First-principles data

[r2SCAN meta-GGA] rhombohedral Ba2CaPt7B2 (space group R-3m, rhombohedral), (10-11) surface plane, top layer Ca, then Pt and, on the other side, top layer Pt, then Ba: mean surface energy = 1.31 J/m², mean tensile surface stress averaged over directions = 2.5 N/m